First-principles data

Mg at the Σ5 (310)[001] symmetric tilt grain boundary in fcc Al, substituting on the most open Al site, one solute atom per 1.01 nm² | r2SCAN (remark: this method missed its lab check) | E_seg vs. substitutional solute in bulk Al (E_seg < 0: segregation favored) -0.59 eV